We ran MACE-MPA-0 (machine-learned potential) on TiSnO4 (titanium tin oxide) (I-4m2) and found that its energy of mixing from SnO2 and TiO2 in the I41/amd structure is 40.30 meV/atom.